DFT results

1. hexagonal CdS (cadmium(II) sulfide) (#186), wurtzite, (10-10)[-12-10] shear, all other stress components relaxed: r2SCAN normal strain εn across the shear plane at γ = 1.4% 0.0 %, normal strain εn across the shear plane at γ = 3.5% 0.1 %, normal strain εn across the shear plane at γ = 7% 0.3 %, normal strain εn across the shear plane at γ = 10.5% 0.8 %, normal strain εn across the shear plane at γ = 14% 1.2 %, normal strain εn across the shear plane at γ = 17.5% 1.8 %
2. orthorhombic ZrSi2 (zirconium disilicide) (#63), C49, cell axes c < a < b, shear loading in the (010)[001] system with the other stress components held at zero: r2SCAN normal strain εn across the shear plane at γ = 1.4% 0.0 %, normal strain εn across the shear plane at γ = 3.5% 0.1 %, normal strain εn across the shear plane at γ = 7% 0.4 %, normal strain εn across the shear plane at γ = 10.5% 1.0 %, normal strain εn across the shear plane at γ = 14% 1.8 %, normal strain εn across the shear plane at γ = 15.8% 2.3 %
3. tetragonal RuO2 (ruthenium oxide) (#136), rutile type, shear system (110)[001], other stress components held at zero: r2SCAN (remark: run without spin, though a magnetic state lies lower at the highest stress) normal strain εn across the shear plane at γ = 21% 0.8 %, normal strain εn across the shear plane at γ = 24.5% 1.3 %
4. InP (indium(III) phosphide) (#216), ordered C-for-P substitution (1 per 8 P sites), charge-neutral In8P7C cell with F-43m symmetry, sheared on the (111) plane in the [11-2] direction, remaining stresses relaxed to zero: r2SCAN normal strain εn across the shear plane at γ = 38.5% -2.1 %
5. cubic TaC (tantalum monocarbide) (#225), under (111)[11-2] shear, all other stress components relaxed: r2SCAN normal strain εn across the shear plane at γ = 1.4% 0.0 %, normal strain εn across the shear plane at γ = 3.5% 0.1 %, normal strain εn across the shear plane at γ = 7% 0.5 %, normal strain εn across the shear plane at γ = 10.5% 1.1 %
6. cubic PtAl2 (platinum dialuminide) (#225), cubic fluorite, shear plane (111), shear direction [-1-12], all other σij = 0: r2SCAN (remark: past the first instability in r2SCAN) normal strain εn across the shear plane at γ = 10.5% -1.6 %, normal strain εn across the shear plane at γ = 11.8% -2.1 %, normal strain εn across the shear plane at γ = 12.9% -2.5 %, normal strain εn across the shear plane at γ = 14% -3.0 %, normal strain εn across the shear plane at γ = 17.5% -5.1 %
7. AlN (P63mc), ordered alloy with C on 1 of 8 Al sites, wurtzite structure, neutral Al7CN8 cell of symmetry Cm, in shear on (10-10) along [-12-10], other stresses relaxed: r2SCAN (remark: the cell distorts with no load, and only one orientation of that was followed) normal strain εn across the shear plane at γ = 19% 2.7 %, normal strain εn across the shear plane at γ = 21% 3.1 %, normal strain εn across the shear plane at γ = 24.5% 3.8 %
8. hexagonal Si (silicon) (#194), hexagonal-diamond structure, in shear on (0001) along [1-100], other stresses relaxed: r2SCAN normal strain εn across the shear plane at γ = 1.4% 0.0 %, normal strain εn across the shear plane at γ = 3.5% 0.0 %, normal strain εn across the shear plane at γ = 7% 0.0 %, normal strain εn across the shear plane at γ = 10.5% -0.1 %, normal strain εn across the shear plane at γ = 14% -0.1 %, normal strain εn across the shear plane at γ = 17.5% -0.2 %
9. trigonal intermetallic Ni2Al3 (#164), D5₁₃, shear plane (0001), shear direction [-12-10], other five stress components held at zero: r2SCAN (remark: the indices depend on the axes' setting, which may be turned 180° about c from the usual one) normal strain εn across the shear plane at γ = 19.2% -0.6 %, normal strain εn across the shear plane at γ = 20.1% -0.8 %, normal strain εn across the shear plane at γ = 21% -1.2 %
10. GaAs (gallium(III) arsenide) (#216), ordered P-for-As substitution (1 per 8 As sites), charge-neutral Ga8As7P cell with F-43m symmetry, sheared on the (111) plane in the [11-2] direction, remaining stresses relaxed to zero: r2SCAN normal strain εn across the shear plane at γ = 42% -1.5 %, normal strain εn across the shear plane at γ = 45.5% -1.8 %, normal strain εn across the shear plane at γ = 49% -2.2 %
11. hexagonal TiSi2 (titanium disilicide) (#180), C40 structure, (0001)[-12-10] shear, all other stress components relaxed: r2SCAN (remark: past the first instability in r2SCAN) normal strain εn across the shear plane at γ = 27% -0.3 %, normal strain εn across the shear plane at γ = 28% -0.2 %, normal strain εn across the shear plane at γ = 28.9% -0.1 %, normal strain εn across the shear plane at γ = 29.8% 0.1 %, normal strain εn across the shear plane at γ = 31.5% 0.5 %
12. cubic Mo3Si (trimolybdenum silicide) (#223), Cr3Si-type, (011)[100] shear, other stress components relaxed: r2SCAN normal strain εn across the shear plane at γ = 1.4% 0.0 %, normal strain εn across the shear plane at γ = 3.5% 0.0 %, normal strain εn across the shear plane at γ = 7% 0.2 %, normal strain εn across the shear plane at γ = 10.5% 0.4 %, normal strain εn across the shear plane at γ = 14% 0.7 %, normal strain εn across the shear plane at γ = 17.5% 1.1 %
13. cubic CoAl (cobalt aluminide) (#221), under equibiaxial tensile strain in the (111) plane, relaxed along the normal: r2SCAN (remark: run without spin, though a magnetic state lies lower at the highest stress) strain along the plane normal under 0.8% biaxial strain -0.3 %, strain along the plane normal under 2% biaxial strain -0.8 %, strain along the plane normal under 4% biaxial strain -1.4 %, strain along the plane normal under 6% biaxial strain -1.9 %, strain along the plane normal under 8% biaxial strain -2.4 %, strain along the plane normal under 10% biaxial strain -2.7 %
14. cubic RhAl (rhodium aluminide) (#221), under (110)[1-11] shear, all other stress components relaxed: r2SCAN normal strain εn across the shear plane at γ = 21% 3.4 %, normal strain εn across the shear plane at γ = 24.5% 4.2 %, normal strain εn across the shear plane at γ = 28% 5.0 %, normal strain εn across the shear plane at γ = 31.5% 5.7 %